First-principles data

| Crystal | Case | Functional | Remark | Average molybdenum–chlorine bond length [Å] | Closest intermolecular Cl···Cl contact [Å] | Closest intermolecular Mo···Cl contact [Å] |
|---|---|---|---|---|---|---|
| crystalline Mo₂Cl₁₀ | crystal of discrete molecules packed in P21/c, 4 f.u. in the primitive cell | rev-vdW-DF2 | the crystal's electronic state is unsure | 2.353 | 3.48 | 4.21 |